rhombohedral Sc₃VO₆ (No. 148) (start: r²SCAN) was studied in G₀W₀@r2SCAN, where its band gap by G0W0 from r2SCAN equals 2.22 eV, its least direct gap within one spin by G0W0 from r2SCAN equals 2.24 eV, its splitting of the conduction edge between the spins by G0W0 from r2SCAN equals 0.94 eV and its splitting of the valence edge between the spins by G0W0 from r2SCAN equals 3.31 eV.